Formula & Symmetry & Case & Functional & Result \\
\hline
rhombohedral ordered PbS$_{1.5}$Se$_{0.25}$Te$_{0.25}$ & R3m & at the lattice parameters of Sn$_4$S$_6$SeTe & r2SCAN & average nearest-neighbor distance 2.577 Å; average distance from the Pb site to its 6 nearest neighbors 2.870 Å \\
tetragonal Ca$_2$Au$_2$SeTeF$_2$ & P4mm & at the lattice parameters of Ca$_2$Ag$_2$SeTeF$_2$ & r2SCAN & average nearest-neighbor distance 2.616 Å; average distance from the Au site to its 8 nearest neighbors 2.875 Å \\
trigonal intermetallic Ba$_2$Au & P$\bar{3}$m1 & +1.5% shear deformation between [11$\bar{2}$0] and [0001] & r2SCAN & average nearest-neighbor distance 3.266 Å; shortest Au–X distance (X in the first shell) 3.266 Å; largest Au–ligand distance in the first coordination shell 3.273 Å \\
orthorhombic ordered In$_{0.5}$Ga$_{0.5}$P$_{0.5}$Sb$_{0.5}$ & Pmm2 & uniaxial [100] strain of +3%, laterally clamped & HSE06 & average nearest-neighbor distance 2.591 Å; shortest Sb–X distance (X in the first shell) 2.641 Å; largest Sb–ligand distance in the first coordination shell 2.795 Å \\
tetragonal niobium sulfide (Nb$_2$S) & P4/nmm & uniaxial [110] strain of +3%, laterally clamped & r²SCAN+D3(BJ) & average nearest-neighbor distance 2.552 Å; shortest Nb–X distance (X in the first shell) 2.517 Å; largest Nb–ligand distance in the first coordination shell 3.382 Å \\
KGeO3 & P4mm & on the lattice of KSnO3 & r2SCAN & average nearest-neighbor distance 2.055 Å; average distance from the Ge site to its 5 nearest neighbors 1.925 Å \\
cubic ordered Ba$_{0.75}$Sr$_{0.25}$O & Pm$\bar{3}$m & +4.5% shear deformation between [110] and [001] & r2SCAN & average nearest-neighbor distance 2.731 Å; shortest Sr–X distance (X in the first shell) 2.731 Å; largest Sr–ligand distance in the first coordination shell 2.732 Å \\
orthorhombic Cu$_2$GeSe$_3$ & Imm2 & at the lattice parameters of Cu$_2$GeS$_3$ & PBEsol & average nearest-neighbor distance 2.246 Å; average distance from the Se site to its 4 nearest neighbors 2.272 Å \\
tetragonal ordered Ba$_{0.5}$Ca$_{0.5}$Sr$_2$InO & I4/mmm & +2.25% shear deformation between [001] and [100] & r2SCAN & average nearest-neighbor distance 2.782 Å; shortest Sr–X distance (X in the first shell) 2.584 Å; largest Sr–ligand distance in the first coordination shell 2.591 Å \\
orthorhombic GeSe$_2$ & C222 & at the lattice parameters of SiSe$_2$ & rev-vdW-DF2 & average nearest-neighbor distance 2.385 Å; average distance from the Ge site to its 4 nearest neighbors 2.385 Å \\
hexagonal strontium gold arsenide (SrAuAs) & P6$_3$mc & at the lattice parameters of CaAuAs & PBEsol & average nearest-neighbor distance 2.754 Å; average distance from the Sr site to its 12 nearest neighbors 3.199 Å \\
rhombohedral intermetallic Fe$_2$Ni$_2$Ga & R$\bar{3}$m & at the lattice parameters of Fe$_2$Ni$_2$Al & r2SCAN & average nearest-neighbor distance 2.448 Å; average distance from the Ga site to its 8 nearest neighbors 2.475 Å \\